binary-encounter-Bethe (BEB) theory on Hartree-Fock orbitals with an ωB97M-V threshold run on gaseous Ti(NH2)2(NMe2)2, name: diamidobis(dimethylamido)titanium (remark: not checked against measurements; Hartree-Fock's electronic state may differ from DFT's) finished: total cross section for ionization by electron impact at 8 eV = 0.0353 Å², total cross section for ionization by electron impact at 10 eV = 0.525 Å², total cross section for ionization by electron impact at 12 eV = 1.53 Å², total cross section for ionization by electron impact at 15 eV = 3.57 Å², total cross section for ionization by electron impact at 20 eV = 8.56 Å², total cross section for ionization by electron impact at 30 eV = 16.1 Å²
binary-encounter-Bethe (BEB) theory on Hartree-Fock orbitals with an ωB97M-V threshold run on gaseous Al(tBu), name: (tert-butyl)aluminium (remark: not checked against measurements) finished: total cross section for ionization by electron impact at 8 eV = 0.351 Å², total cross section for ionization by electron impact at 10 eV = 1.20 Å², total cross section for ionization by electron impact at 12 eV = 2.01 Å², total cross section for ionization by electron impact at 15 eV = 3.64 Å², total cross section for ionization by electron impact at 20 eV = 6.93 Å², total cross section for ionization by electron impact at 30 eV = 11.3 Å²